DFT results

Q: What does PBE barriers and bonds in kinetic Monte Carlo give for Au deposited at 320 K and 0.5 ML/s on Pd(100) under −2% strain?
A: The log10 of the islands per cm² is 12.77 and the seed left bare at 1 ML is 5.22 %.

Q: What does PBE barriers and bonds in kinetic Monte Carlo give for palladium deposited on the (100) surface of rhodium at 600 K and 7 monolayers per second?
A: The log10 of the islands per cm² is 12.19 and the seed left bare at 1 ML is 2.72 %.

Q: What does PBE barriers and bonds in kinetic Monte Carlo give for Al/Al(100) at −2% strain, 290 K and 3 ML/s?
A: The log10 of the islands per cm² is 13.15 and the seed left bare at 1 ML is 9.84 %.

Q: What does PBE barriers and bonds in kinetic Monte Carlo give for Cu deposited at 485 K and 10 ML/s on Pd(100) under −2% strain?
A: The log10 of the islands per cm² is 12.59 and the seed left bare at 1 ML is 0.469 %.

Q: What does PBE barriers and bonds in kinetic Monte Carlo give for Pd grown at 0.2 ML/s on Pd(100) held at 380 K?
A: The log10 of the islands per cm² is 12.95 and the seed left bare at 1 ML is 13.7 %.

Task: estimate the PBE barriers and bonds in kinetic Monte Carlo result for Ag on Ag(100) at +2% strain, at 240 K and 0.05 ML/s.
Answer: log10 of the islands per cm² 13.04 and seed left bare at 1 ML 6.56 %

Q: What does PBE barriers and bonds in kinetic Monte Carlo give for Rh grown at 10 ML/s on Rh(100) held at 700 K?
A: The log10 of the islands per cm² is 12.68 and the seed left bare at 1 ML is 9.47 %.